First-principles data

Task: estimate the rev-vdW-DF2//r2SCAN+rVV10 result for HfCl4 adsorbed on a full inhibitor layer of methanethiol (bound by MeSH → CH3S* + ½ H2; 6.1 per nm²) on clean (111) facet of Cu (surface cell area 1.48 nm²) (remark: not checked against measurements; the inhibitors move aside, over an unknown barrier).
Answer: molecular adsorption energy, E(surface + molecule) − E(surface) − E(molecule) -0.72 eV

Q: What does optB88-vdW//r2SCAN+rVV10 give for Mo(CO)6 adsorbed on a full inhibitor layer of hexafluoroacetylacetone (enol) (bound by Hhfac → C5HO2F6* + ½ H2; 2.6 per nm²), less one molecule per cell, on clean (110) facet of Mo (surface cell area 1.54 nm²) (remark: not checked against measurements)?
A: The molecular adsorption energy, E(surface + molecule) − E(surface) − E(molecule) is -1.02 eV.

Q: What does r2SCAN+rVV10 give for HfCl4 adsorbed on a full inhibitor layer of methanesulfonic acid (bound by MeSO3H + OH* → CH3SO3* + H2O; 4.2 per nm²), less one molecule per cell, on amorphous HfO2 surface with an OH density of 6.7 nm⁻² (surface cell area 1.19 nm²) (remark: not checked against measurements; includes a rearrangement of the surface; one patch of a glass that a learned potential made; the reference layer relaxed to a lower form)?
A: The molecular adsorption energy, E(surface + molecule) − E(surface) − E(molecule) is -1.25 eV.

Q: What does optB88-vdW//r2SCAN+rVV10 give for (2,4-dimethylpentadienyl)(ethylcyclopentadienyl)ruthenium adsorbed on a full inhibitor layer of pyridine (bound by pyridine → pyridine*; 2.5 per nm²), less one molecule per cell, on clean (0001) facet of Ru (surface cell area 1.57 nm²) (remark: not checked against measurements)?
A: The molecular adsorption energy, E(surface + molecule) − E(surface) − E(molecule) is -1.13 eV.

Task: estimate the optB88-vdW//r2SCAN+rVV10 result for tricarbonyl(cycloheptatriene)molybdenum adsorbed on a full inhibitor layer of butanal (bound by butanal → C4H8O*; 0.9 per nm²) on amorphous Si3N4 with 4.3 NH2 and 4.3 NH per nm² (1.16 nm² cell) (remark: not checked against measurements; one patch of a glass that a learned potential made; the slab has a lower form).
Answer: molecular adsorption energy, E(surface + molecule) − E(surface) − E(molecule) -1.09 eV

Q: What does optB88-vdW//r2SCAN+rVV10 give for H2 adsorbed on amorphous SiO2 (4.1 OH per nm²) that has undergone O-H* + WF6 → O-WF5* + HF (surface cell area 1.45 nm²) (remark: not checked against measurements; one patch of a glass that a learned potential made; the reference surface relaxed to a lower form; the slab has a lower form)?
A: The molecular adsorption energy, E(surface + molecule) − E(surface) − E(molecule) is -0.07 eV.

Task: estimate the ωB97M-V//r2SCAN+rVV10 result for Mo(CO)6 adsorbed on a full inhibitor layer of trichloro(propyl)silane (bound by Si(nPr)Cl3 + H* → SiC3H7Cl2* + HCl; 2.7 per nm²) on amorphous Al2O3 surface with an OH density of 7.2 nm⁻² (surface cell area 1.11 nm²) (remark: not checked against measurements; one patch of a glass that a learned potential made; the slab has a lower form).
Answer: molecular adsorption energy, E(surface + molecule) − E(surface) − E(molecule) -0.80 eV

Q: What does optB88-vdW//r2SCAN+rVV10 give for HfCl4 adsorbed on (0001) surface of cobalt with all fcc hollow sites occupied by hydrogen atoms (surface cell area 0.84 nm²) (remark: not checked against measurements)?
A: The molecular adsorption energy, E(surface + molecule) − E(surface) − E(molecule) is -0.56 eV.